compound	symmetry	theory	plasma frequency [eV]	root-mean-square Fermi velocity [×10⁵ m/s]	ρ·λ [×10⁻¹⁶ Ω m²]	ωp,min [eV]	ωp,max [eV]	product of bulk resistivity and mean free path (ρ0λ) along the optimal axis [×10⁻¹⁶ Ω m²]
Pt5CuZn6	No. 65	r2SCAN meta-GGA	6.61	10.2	12.2	5.80	7.88	9.04
Li4ZnAl3	No. 115	r2SCAN meta-GGA	5.48	10.1	17.4	5.30	5.56	16.6
KCr4O8	I4/m	r²SCAN+U	0.79	1.08	92.0	0.63	1.04	59.3
CaAu2In	No. 194	r2SCAN meta-GGA	5.63	8.49	14.0	4.46	6.13	12.1
VCrCo	No. 129	r2SCAN meta-GGA	2.93	2.37	15.4	1.71	3.38	11.1
Ca2Pt5Cu2In	P4/mbm	r2SCAN meta-GGA	3.66	4.74	19.2	3.23	4.38	14.0
Hf2CrIn	No. 123	r2SCAN meta-GGA	3.21	3.92	20.0	1.86	3.71	15.2
Ru2NbSn	I4/mmm	r2SCAN meta-GGA	3.41	3.83	16.8	2.36	3.82	13.2
Y2AlS	No. 63	r2SCAN meta-GGA	3.12	4.07	22.2	2.46	3.61	17.5
Hf2Ru3Ga	No. 123	r2SCAN meta-GGA	4.75	6.14	14.6	4.66	4.79	13.8
BaIrGa3	No. 74	r2SCAN meta-GGA	1.83	3.23	49.1	1.80	1.87	47.2
La3NiCu3	No. 44	r2SCAN meta-GGA	3.31	3.48	16.7	2.83	3.66	14.4